DFT results

alpha-quartz SiO2, C atom occupying an O lattice site, charge 0, spin 1, about C1 symmetry, nucleus: O with 2 Si at 1.61 to 1.62 Å, 2.79 Å from the atom with the most spin / r²SCAN on HSE06 geometries / e²qQ/h for ¹⁷O -4.89 MHz / ∫(ρ↑ − ρ↓) dV over the atom's Voronoi cell 0.031 electrons
monoclinic HfO2 (P21/c), Ti on Hf's site next to a vacancy of O, charge -1, spin 1/2, on the O site with 3 Hf at a mean 2.08 Å, about C1 symmetry, nucleus: O with 3 Hf at 2.10 to 2.22 Å and 1 Ti at 2.19 Å, 2.19 Å from the atom with the most spin / r²SCAN on HSE06 geometries / e²qQ/h for ¹⁷O 0.88 MHz / ∫(ρ↑ − ρ↓) dV over the atom's Voronoi cell 0.018 electrons